First-principles data

Within HSE, the C$_{\mathrm{B}}$-C$_{\mathrm{N}}$ associate in h-BN [P6$_{3}$/mmc] (at the measured lattice, charge -1, spin 1/2, about C2v symmetry, nucleus: B with 3 N at 1.44 to 1.45 Å, 2.49 Å from the atom with the most spin, mean of 2 alike) is found to have a C$_{Q}$(¹¹B) of 3.42 MHz, an EFG asymmetry (V$_{xx}$ − V$_{yy}$)/V$_{zz}$ of 0.05, a Voronoi spin population of the atom of 0.037 electrons, a s-projected spin magnetization within the atom's PAW sphere of 0.002 electrons and a PAW-sphere p spin population of the atom of 0.021 electrons. Within r2SCAN on HSE06 geometries, the B$_{\mathrm{In}}$-H$_{\mathrm{i}}$ associate in InP (charge 0, spin 1/2, about C3v symmetry, nucleus: B with 1 H at 1.27 Å and 3 P at 2.04 Å, part of the defect, 3.21 Å from the atom with the most spin) (remark: this charge is never the stable one) is found to have a C$_{Q}$(¹¹B) of -0.90 MHz and a Voronoi spin population of the atom of 0.139 electrons. Within HSE, B on Si's site next to Mg on Si's site in beta-Si3N4 [P63/m] (charge -2, spin 1/2, about Cs symmetry, nucleus: B with 4 N at 1.56 to 1.63 Å, part of the defect, 1.56 Å from the atom with the most spin) is found to have a C$_{Q}$(¹¹B) of 0.37 MHz, an EFG asymmetry (V$_{xx}$ − V$_{yy}$)/V$_{zz}$ of 0.57, a Voronoi spin population of the atom of -0.010 electrons, a s-projected spin magnetization within the atom's PAW sphere of -0.005 electrons and a PAW-sphere p spin population of the atom of -0.015 electrons. Within HSE, B on Si's site next to C on Si's site in 3C-SiC [F-43m] (3C polytype, charge 0, spin 1/2, about Cs symmetry, nucleus: B with 3 C at 1.64 Å, part of the defect, 2.61 Å from the atom with the most spin) is found to have a C$_{Q}$(¹¹B) of 4.06 MHz, an EFG asymmetry (V$_{xx}$ − V$_{yy}$)/V$_{zz}$ of 0.01, a Voronoi spin population of the atom of 0.029 electrons and a PAW-sphere p spin population of the atom of 0.003 electrons. Within HSE, the B$_{\mathrm{Mg}}$-H$_{\mathrm{i}}$ associate in MgO (charge +1, spin 1/2, about Cs symmetry, nucleus: B with 3 O at 1.47 to 1.51 Å, 1 H at 1.56 Å and 3 Mg at 2.49 to 2.52 Å, part of the defect and with the most spin) (remark: this charge is never the stable one) is found to have a C$_{Q}$(¹¹B) of -0.67 MHz, an EFG asymmetry (V$_{xx}$ − V$_{yy}$)/V$_{zz}$ of 0.01, a Voronoi spin population of the atom of 0.334 electrons, a s-projected spin magnetization within the atom's PAW sphere of 0.073 electrons and a PAW-sphere p spin population of the atom of 0.219 electrons.